DFT results

We ran DFT-HSE06 on KCrTe3 in Cmcm and found that its calculated E_gap is 0.0 eV.

Measurements on BaB2O4 (R3c) find a band gap of 6.2 eV (direct). When BaB2O4 (barium borate) in No. 41 is calculated with DFT-r2SCAN, the calculated E_gap is 5.3 eV.

We ran r2SCAN+rVV10 on Br6Ge2Pb in No. 162 and found that its calculated E_gap is 2.0 eV.

We ran DFT-HSE06 on NiP4Si3 in No. 121 and found that its calculated E_gap is 0.9 eV.

We ran DFT-HSE06 on F6GeLiRb in No. 216 and found that its calculated E_gap is 8.6 eV.

When PbNiF8 in P-1 is calculated with DFT-HSE06, the calculated E_gap is 3.7 eV.

When KGeI3 in Pnma is calculated with DFT-HSE06, the calculated E_gap is 2.7 eV.

We ran DFT-HSE06 on monoclinic lithium indium chloride and found that its calculated E_gap is 5.2 eV.

When Y2UO6 in P-3m1 is calculated with DFT-HSE06, the calculated E_gap is 3.2 eV.

When CaCdGe2O6 in No. 146 is calculated with DFT-r2SCAN, the calculated E_gap is 3.1 eV.

When BaGa2PH2 in Cm is calculated with G0W0 with spin-orbit coupling, the calculated E_gap is 1.8 eV.

When Ar2BiF6Sc in No. 225 is calculated with DFT-HSE06, the calculated E_gap is 7.2 eV.

When As3CdO6Rb in No. 40 is calculated with GW (G0W0@r2SCAN), the calculated E_gap is 4.9 eV.

When AgHg2InTe4 in I-42m is calculated with DFT-HSE06, the calculated E_gap is 0.5 eV.

We ran DFT-HSE06 on BiO6Ti2Tl in No. 107 and found that its calculated E_gap is 2.3 eV.

When GeINaO6 in No. 149 is calculated with DFT-r2SCAN, the calculated E_gap is 3.3 eV.

We ran DFT-r2SCAN on Zr6MoTe2 in P-62m and found that its calculated E_gap is 0.0 eV.

We ran DFT-r2SCAN on GaAsO4 (gallium orthoarsenate) in No. 20 and found that its calculated E_gap is 4.2 eV.

When O6Rb2ReSc in No. 225 is calculated with DFT-HSE06, the calculated E_gap is 2.6 eV.

We ran DFT-HSE06 on Br5I2LaRa2 in No. 11 and found that its calculated E_gap is 4.2 eV.

When Bi3Se4 in No. 166 is calculated with r2SCAN+rVV10, the calculated E_gap is 0.0 eV.

We ran DFT-HSE06 on KNb3O12Th2 in No. 36 and found that its calculated E_gap is 4.5 eV.

We ran r2SCAN+rVV10 on K4Na2O in No. 139 and found that its calculated E_gap is 0.0 eV.

We ran DFT-HSE06 on NaNb3O9Zn in No. 9 and found that its calculated E_gap is 3.8 eV.

We ran DFT-PBEsol on CaPdZn4 in P-6m2 and found that its calculated E_gap is 0.0 eV.

We ran DFT-HSE06 on Mg(OH)F (magnesium hydroxyfluoride) in No. 31 and found that its calculated E_gap is 7.0 eV.

We ran DFT-HSE06 on Mg6Al6As8S15 in P2/m and found that its calculated E_gap is 1.5 eV.

When F2KNSr2 in No. 164 is calculated with r2SCAN+rVV10, the calculated E_gap is 1.6 eV.

We ran optB86b-vdW on Sb2OS2 in P4/nmm and found that its calculated E_gap is 0.3 eV.

When LaCuSe2 in P21/c is calculated with DFT-r2SCAN, the calculated E_gap is 1.2 eV.

When NbW2B4 in Immm is calculated with DFT-PBE, the calculated E_gap is 0.0 eV.

When CrF3Na3O3 in No. 146 is calculated with DFT-HSE06, the calculated E_gap is 4.0 eV.